Q: What does r²SCAN give for Cl substituting for Co at the coincidence interface of Si-terminated CoSi2(111) with Ti(0001) (areal solute density 1/0.86 nm⁻², commensurate 7:12 surface cells, θ = 10.9°, ε(Ti) = -2.2%, -2.2%) (remark: not checked against measurements; an idealized interface, with no sites tried inside the Ti; the partner has distorted; the fracture surfaces are metastable; a lower, rearranged form isn't counted; the host has moments that may be an artifact; the interface was relaxed in a higher electronic state; the conductor would break within itself first)?
A: The free-surface segregation energy from a substitutional site in bulk CoSi2 (negative if bound) (solute on the Ti fracture surface) is -5.65 eV.